Calculated properties

We ran r2SCAN on monoclinic Fe$_3$Al$_4$ in No. 12 and found that its largest spin moment within a sphere is 2.41 μB.

When orthorhombic HfPtAl$_2$ in No. 63 is calculated with r2SCAN, the unscreened plasma energy of free electrons is 4.16 eV, the least unscreened plasma energy over polarisations is 3.90 eV, the lowest plasmon is 18.44 eV, the plasmonic quality −ε1/ε2 at 633 nm is 0.00, the sunlight absorbed by an opaque piece is 44 % and the daylight through a 10 nm film is 21 %.

When tetragonal BaPt$_2$Se$_3$ in No. 92 is calculated with r2SCAN+rVV10, the electron effective mass is 0.87 electron masses.

When tetragonal YMg$_2$Pd$_3$ in No. 123 is calculated with r2SCAN, the interband ε2 (3 eV) is 6.1 and the interband ε2 (5 eV) is 5.1.

When tetragonal Y$_2$RhPt$_3$Ga$_4$ in No. 115 is calculated with r2SCAN, the absorption of a small sphere in water (400 to 700 nm) is 22 μm²/μm³ and the absorption of a small sphere in water (700 to 1350 nm) is 5.6 μm²/μm³.

We ran r2SCAN on La2Cu3Ge in Fmmm and found that its plasma frequency is 2.84 eV, its rms Fermi velocity is 3.31 ×10⁵ m/s, its resistivity times mean free path is 22.7 ×10⁻¹⁶ Ω m², its lowest plasma frequency is 2.43 eV, its highest plasma frequency is 3.30 eV and its resistivity times mean free path along best axis is 18.6 ×10⁻¹⁶ Ω m².

We ran GW (G0W0@r2SCAN) on cubic ordered Mg$_{0.75}$Zn$_{0.25}$Te in No. 215 and found that its calculated least direct gap is 3.49 eV, its quasiparticle weight at valence top is 0.78, its quasiparticle weight at conduction bottom is 0.81, its calculated band gap with spin-orbit coupling is 3.23 eV and its calculated least direct gap with spin-orbit coupling is 3.23 eV.

We ran r2SCAN+rVV10 on monoclinic Ba$_2$Ti$_3$Se$_8$ in No. 12 and found that its electron density of states mass is 2.5 m_e, its effective density of conduction states at 300 K is 9.9e+19 per cm³, its distance to the next conduction band is 0.28 eV, its hole mass is 0.58 m_e, its hole density of states mass is 1.6 m_e and its effective density of valence states at 300 K is 5e+19 per cm³.